[r²SCAN] Ga1 In1 Pd6 (P4/mmm): electron occupation of the 4s subshell per gallium atom = 1.2, mean energy of the filled gallium 4s states measured from the Fermi level = -6.46 eV, electron occupation of the 4p subshell per gallium atom = 1.9, mean energy of the filled gallium 4p states measured from the Fermi level = -3.84 eV